According to LDA on r2SCAN+rVV10 geometries, a freestanding (001)-oriented antipolar Pbca Hf0.5Zr0.5O2 thin film with a thickness of 6 cation layers (indexed on a 10.0 × 5.2 × 5.1 Å cell, Hf and Zr in alternate planes, bare, doped with 2 Y for Hf and 1 O vacancy per 53 Å² cell, dopants in the middle layers) (remark: not checked against measurements; includes a rearrangement of a face) has a solution energy relative to bixbyite Y2O3 and monoclinic HfO2 of 0.313 eV per Y and a magnitude of the doping-induced change in the vacuum-level step of 0.46 eV.

At the one-shot HSE06 on r2SCAN+rVV10 orbitals and geometries level, a freestanding (010)-oriented HfO2 thin film 6 cation layers thick, cut from the ferroelectric orthorhombic Pca2_1 phase (polar axis c, 2×1 cell, bare, doped with 2 Y for Hf and 1 O vacancy per 53 Å² cell, dopants in the outermost cation layer at the face with the higher vacuum level before doping) (remark: not checked against measurements) shows a solution energy relative to bixbyite Y2O3 and monoclinic HfO2 of -0.037 eV per Y.